Task: estimate the HSE result for a (010) slab of sodium peroxide (NaO) in Immm (19.4 Å film).
Answer: average nearest-neighbour interatomic distance 1.898 Å, vertical distance between the film's topmost and bottommost nuclei 18.17 Å and shortest interatomic distance 1.493 Å

Q: What does r²SCAN give for a (100) slab of ZrPd₆Au₂ in C2/m (12.6 Å film)?
A: The average nearest-neighbour interatomic distance is 2.739 Å, the vertical distance between the film's topmost and bottommost nuclei is 11.36 Å and the shortest interatomic distance is 2.643 Å.

Q: What does r²SCAN give for a (112̄0) slab of TaVN in P3m1 (7.5 Å film)?
A: The average nearest-neighbour interatomic distance is 1.991 Å, the vertical distance between the film's topmost and bottommost nuclei is 5.953 Å and the shortest interatomic distance is 1.896 Å.

Q: What does GGA-PBEsol give for a (10-10) film of CaMgAu2 (about 9 Å thick (on the ordered crystal's own axes), with Cu for the outermost Au)?
A: The average nearest-neighbour interatomic distance is 2.712 Å, the vertical distance between the top and bottom atoms is 7.836 Å and the nearest-neighbor distance between a substituted site and the rest of the film is 2.525 Å.

Task: estimate the GGA-PBEsol result for a (11-20) film of Zr3C (about 8 Å thick, with Ti for the outermost Zr).
Answer: average nearest-neighbour interatomic distance 2.322 Å, vertical distance between the top and bottom atoms 6.241 Å and nearest-neighbor distance between a substituted site and the rest of the film 2.035 Å

Q: What does r²SCAN give for a (001) slab of NiTi martensite (9.3 Å film)?
A: The average nearest-neighbour interatomic distance is 2.509 Å, the vertical distance between the film's topmost and bottommost nuclei is 7.178 Å and the shortest interatomic distance is 2.505 Å.

Task: estimate the HSE result for a (112̄0) slab of ordered Ca₂NCl₀.₅I₀.₅ in R3̄m (3.7 Å film).
Answer: average nearest-neighbour interatomic distance 2.424 Å, vertical distance between the film's topmost and bottommost nuclei 3.173 Å and shortest interatomic distance 2.207 Å

Task: estimate the r²SCAN result for a (0001) slab of InAu₃Sn₃ in R3̄ (11.9 Å film).
Answer: average nearest-neighbour interatomic distance 2.782 Å, vertical distance between the film's topmost and bottommost nuclei 9.856 Å and shortest interatomic distance 2.757 Å

Q: What does r²SCAN give for the (110) surface of LaSc5Rh4 in P4/mmm (9.1 Å film)?
A: The average nearest-neighbour interatomic distance is 2.713 Å, the vertical distance between the film's topmost and bottommost nuclei is 7.213 Å and the shortest interatomic distance is 2.591 Å.

Task: estimate the GGA-PBEsol result for a (110) slab of La₃CuO₆ (about 10 Å thick (on the ordered crystal's own axes), with Se for the outermost O).
Answer: average nearest-neighbour interatomic distance 2.106 Å, vertical distance between the top and bottom atoms 10.06 Å and nearest-neighbor distance between a substituted site and the rest of the film 2.308 Å

Task: estimate the r²SCAN result for a (100) slab of CaTi₂Ga₄ in I4/mmm (10.2 Å film).
Answer: average nearest-neighbour interatomic distance 2.687 Å, vertical distance between the film's topmost and bottommost nuclei 9.440 Å and shortest interatomic distance 2.496 Å

Q: What does HSE give for a (100) slab of CaAl₂Se₄ in I422 (11.2 Å film)?
A: The average nearest-neighbour interatomic distance is 2.498 Å, the vertical distance between the film's topmost and bottommost nuclei is 10.30 Å and the shortest interatomic distance is 2.384 Å.